First-principles data

When the (110) surface of TaRuNiAl [P4mm] (4.3 Å film) is calculated with PBE, the surface energy is 1.82 J/m2.
When the (001) surface of Ge₂O₆Ti [C2, no. 5] (5.9 Å slab) is calculated with PBE, the surface energy is 1.43 J/m2.
When the (101̄0) surface of InLaPd₂ [P6₃/mmc, no. 194] (4.0 Å slab) is calculated with SevenNet-l3i5 (machine-learned potential), the surface energy is 1.09 J/m2.
We ran MACE-MPA-0+D3(BJ) (machine-learned potential) on the (110) surface of ClCsITl [P4mm, no. 99] (6.8 Å slab) and found that its surface energy is 0.16 J/m2.
When the (010) surface of CHfSiTi [Pmc2₁, no. 26] (4.8 Å slab) is calculated with r2SCAN (remark: doubtful: it includes the strain energy of another functional's geometry), the surface energy is 2.14 J/m2.
When the (100) surface of GaSb [I4̄m2, no. 119] (11.1 Å slab) is calculated with PBE, the surface energy is 0.24 J/m2.
We ran CHGNet 0.3.0 (machine-learned potential) on the (100) surface of tetragonal MgO₆Sr₂W (5.5 Å slab) and found that its surface energy is 0.97 J/m2.
We ran SevenNet-0 (machine-learned potential) on the (001) surface of NaSb [P2₁/c, no. 14] (16.4 Å slab) and found that its surface energy is 0.14 J/m2.
When the (112̄0) surface of GeMgN₂ [P3m1, no. 156] (4.9 Å slab) is calculated with PET-OMat-S (machine-learned potential), the surface energy is 1.24 J/m2.
When the (110) surface of half-Heusler BiNiY (11.3 Å slab) is calculated with r2SCAN, the surface energy is 1.21 J/m2.
When the (001) surface of AuBi₂PdSn₆ [P2, no. 3] (17.6 Å slab) is calculated with PET-MAD-S 1.6 (machine-learned potential), the surface energy is 0.35 J/m2.
We ran PET-MAD-S 1.6 (machine-learned potential) on the (001) surface of orthorhombic GeNi [Pnma, no. 62] (11.5 Å slab) and found that its surface energy is 1.51 J/m2.
When the (001) surface of Pd₂Pt [I4/mmm, no. 139] (11.9 Å slab) is calculated with PBEsol (remark: doubtful: it includes the strain energy of another functional's geometry), the surface energy is 1.92 J/m2.
We ran r2SCAN on the (112̄0) surface of Be₂Cd₂HgTe₅ [R3m, no. 160] (6.4 Å slab) (remark: doubtful: it includes the strain energy of another functional's geometry) and found that its surface energy is 0.18 J/m2.
When the (11-20) surface of In2PSb [P3m1] (4.4 Å film) is calculated with PBE, the surface energy is 0.28 J/m2.
We ran r2SCAN on the (001) surface of rock-salt CNb [Fm3̄m, no. 225] (17.9 Å slab) and found that its surface energy is 1.51 J/m2. Experimentally, CNb (Fm-3m) has a mean surface energy of 2.35 J/m².
We ran SevenNet-l3i5+D3(BJ) (machine-learned potential) on the (100) surface of O₄ScTa [I4̄m2, no. 119] (5.9 Å slab) and found that its surface energy is 1.19 J/m2.
We ran PET-OMat-S (machine-learned potential) on the (112̄0) surface of Al₂Ga₃NP₄ [R3m, no. 160] (3.7 Å slab) and found that its surface energy is 0.46 J/m2.
We ran PBE on the (110) surface of GeMoSi [I4mm, no. 107] (7.0 Å slab) and found that its surface energy is 1.88 J/m2.
We ran PBEsol on the (11-20) surface of MgZnTe2 [R3m] (8.8 Å film) and found that its surface energy is 0.32 J/m2.
When the (100) surface of Ta₂W [Fmmm, no. 69] (4.8 Å slab) is calculated with PBEsol, the surface energy is 3.31 J/m2.
When the (112̄0) surface of Al₂GaSb₃ [P3m1, no. 156] (6.6 Å slab) is calculated with PBEsol (remark: doubtful: it includes the strain energy of another functional's geometry), the surface energy is 0.65 J/m2.
We ran SevenNet-0 (machine-learned potential) on the (100) surface of CoFeNi [I4mm, no. 107] (3.7 Å slab) and found that its surface energy is 2.42 J/m2.
We ran PBE on the (110) surface of rock-salt TiN [Fm-3m] (7.4 Å film) (remark: doubtful: it includes the strain energy of another functional's geometry) and found that its surface energy is 2.75 J/m2.